DFT results

ScAgLiAl [F-43m]
functional: HSE06
remark: without LO-TO splitting
top zone-centre optical mode: 377 cm⁻¹